Computed values

compound, case, functional, remark, E_rel w.r.t. monoclinic P21/c bulk and H₂O(g) at 0 K [meV per cation]
freestanding (111)-oriented monoclinic HfO₂ (P21/c) thin film with a thickness of 5 cation layers, with 4 H2O taken up on each face per 49 Å² cell, r2SCAN+rVV10, not checked against measurements, -47.2